DFT results

Task: estimate the HSE06 result for a vacancy on the yttrium sublattice in bixbyite yttria (charge 0, spin 1/2, on the Y site with 6 O at a mean 2.28 Å, about C2 symmetry, nucleus: Y with 6 O at 2.23 to 2.35 Å, 5.02 Å from the atom with the most spin, mean of 2 alike) (remark: the isotropic part lacks core polarization).
Answer: principal ⁸⁹Y hyperfine value (smallest in size) -0.58 MHz, principal ⁸⁹Y hyperfine value (middle in size) -0.59 MHz and principal ⁸⁹Y hyperfine value (largest in size) -1.10 MHz